platinum digermanide (PtGe2) [Fm-3m, cubic] was studied in rev-vdW-DF2, where its density of states within about 0.2 eV of the Fermi energy equals 0.463 states/eV per atom, its Fermi velocity averaged over the Fermi surface equals 7.442 10⁵ m/s, its isotropic shear modulus μ (Hill approximation) equals 12.93 GPa, its Hill Young's modulus E_H equals 37.33 GPa, its second-order elastic constant C11 equals 139.4 GPa and its second-order elastic constant C12 equals 96.69 GPa.